Calculated properties

Formula, Case, Functional, Remark, net Ni growth per cycle at 300 °C [atoms/nm²], net Si growth per cycle at 300 °C [atoms/nm²]
thermal ALD of Ni2Si on Ni-terminated δ-Ni2Si(100) (b < a < c setting) using a Ni(PF3)4/SiHCl3/H2 pulse sequence, "doses: 10 Pa for 2 s then 100 Pa for 10 s then 100 Pa for 10 s, with 5 s purges", a mean-field microkinetic model on r²SCAN+rVV10//rev-vdW-DF2 (worse than guessing on published processes), "this model missed its lab check; growth from the precursor alone may be false; unlimited, CVD-like growth from an endless supply of gas, off the film's composition; not yet steady", 1.4, 1.2